monoclinic Au$_2$SbAsO$_8$ (space group C2) was studied in PBEsol (remark: doubtful: it includes the strain energy of another functional's geometry), where its energy of mixing from AuAsO4 and AuSbO4 in the C2/c structure equals 57.07 meV/atom.